Calculated properties

Crystal; Space group; System; Theory; Remark; Result
non-crystalline Si3N4 with 4.3 surface NH2 and 4.3 surface NH per square nanometer; -; "reaction N-H* + Ru(EtCp)2 → N-Ru(EtCp)* + EtCpH (Ru(EtCp)2 = bis(ethylcyclopentadienyl)ruthenium) at a full inhibitor layer of trichloro(propyl)silane (bound by Si(nPr)Cl3 + H* → SiC3H7Cl2* + HCl; 2.6 per nm²), 1.16 nm² cell, gas at 10 Pa"; transition-state theory on ωB97M-V//r2SCAN+rVV10; "not checked against measurements; a higher saddle may lie on the way; its edge-sharing tetrahedra may be unusually reactive; one patch of a glass that a learned potential made; the slab has a lower form; with estimated vibrations"; "Arrhenius activation energy Ea with the adsorbed state as initial state, T = 250 °C 4.58 eV; log10 of the rate constant from the adsorbed state in s⁻¹ at 250 °C -31.2; log10(k_rev/s⁻¹) at 250 °C 0.6; log10 of the reaction probability per impingement at T = 250 °C -40.7"
a single Cu adatom on Si(111), with one Cl on each top Si atom; -; -; DFT-PBEsol; the same calculation in r2SCAN+rVV10 missed its lab check on barriers; hopping barrier along the easiest diffusion direction 0.094 eV
Ni in place of one Rh atom 4.3 Å below the Al/Rh-terminated RhAl(110) surface; -; -; r2SCAN+rVV10 on rescaled rev-vdW-DF2 geometries; the same calculation in rev-vdW-DF2 missed its lab check on pure metals; E_sub (Ni replacing Rh, vs. solid Rh and FM solid Ni) 1.24 eV
Ru(0001) (clean surface); -; triethylaluminium adsorbed, 1.01 nm² cell; rev-vdW-DF2//r2SCAN+rVV10; this method missed its lab check on desorption; adsorption energy for molecular (undissociated) adsorption, negative if favorable -2.44 eV
amorphous InGaZnO4 cooled from the melt at 3 K/ps; -; "O vacancy holding one H (charge 0; as H on metal; the missing O was bonded to 1 In, 1 Ga and 1 Zn; nearest metals Ga at 2.0 Å, In at 2.0 Å, Zn at 2.1 Å, Zn at 2.8 Å and Ga at 3.0 Å)"; DFT (r2SCAN); "not checked against measurements; a learned potential made the glass; it may ionize in a larger cell; this form is never the stable one in HSE06"; "rms EPR linewidth ΔB_rms (whole pattern, In, Ga and H hyperfine structure) 172.3 mT; standard deviation of the full EPR spectrum due to In, Ga and H hyperfine splittings excluding the largest-contributing nucleus 68.0 mT; spin participation ratio (as a fraction of a cell of about 170 atoms) 0.053"
hafnium dodecaboride; No. 225; r2SCAN structure; DFT (r2SCAN); -; ⟨vF⟩ 12.1 ×10⁵ m/s
OH⁺ + ZnCl + 2e⁻ fragmentation channel of gas-phase ZnCl(OH) under electron impact; -; -; CCSD(T)//ωB97X-D3(BJ); not checked against measurements; 0 K thermochemical limit for the reaction 17.21 eV
amorphous SiO2 with 4.1 OH per 100 Å² of surface; -; Si3H8 adsorbed, 1.45 nm² cell; transition-state theory on r2SCAN+rVV10; "not checked against measurements; one patch of a glass that a learned potential made; the slab has a lower form"; "Arrhenius activation energy of molecular desorption at 250 °C 0.53 eV; log10 of the prefactor of molecular desorption in s⁻¹ at 250 °C 17.1; log10(k_des/s⁻¹) for molecular desorption at 150 °C 10.8; log10(k_des/s⁻¹) for molecular desorption at 250 °C 12.0; log10(k_des/s⁻¹) for molecular desorption at 350 °C 12.8"
reaction Mo(PhMe)* → Mo* + PhMe* on Mo(110); -; -; RPBE//rev-vdW-DF2; -; forward activation barrier from the adsorbed reactant 0.31 eV
a-Ga-Zn-O (cation ratio Ga:Zn = 1:1); -; "O atom (bonded to 2 Ga and 2 Zn; 3.67 Å from the defect) at an O vacancy (charge 0; the missing O was bonded to 2 Ga and 2 Zn; nearest metals Zn at 1.7 Å, Ga at 1.8 Å, Ga at 1.8 Å, Zn at 2.6 Å and Zn at 3.1 Å)"; LAK on r2SCAN geometries; "such values missed their lab check; a learned potential made the glass"; ¹⁷O quadrupole coupling constant (C_Q) -3.08 MHz
3C-SiC; F-43m; B on Si's site next to P on Si's site, in its lowest form at each charge; DD-r2SCAN; not checked against measurements; "P_min (q = 0), lowest principal value of the elastic dipole tensor Pij (P > 0 for expansion) -13.2 eV; intermediate eigenvalue of the elastic dipole tensor in charge state 0 (positive for lattice expansion) -13.1 eV; elastic dipole tensor, max. principal value (q = 0, > 0 for expansion) -12.6 eV"
formation of Ir(1,5-COD)* and cyclo[C(CH2)CHCHCHCH]* from Ir(cyclo[C(CH2)CHCHCHCH])(1,5-COD)* on Ir(211); -; cod: 1,5-cyclooctadiene; harmonic transition-state theory on r2SCAN+rVV10//rev-vdW-DF2; the same calculation in rev-vdW-DF2 missed its lab check on barriers; "200 °C forward rate constant, log10(k/s⁻¹) 9.0; 300 °C forward rate constant, log10(k/s⁻¹) 9.8; 400 °C forward rate constant, log10(k/s⁻¹) 10.3; base-10 logarithm of the per-site reverse rate constant in s⁻¹ at 300 °C and unit coverages -1.0"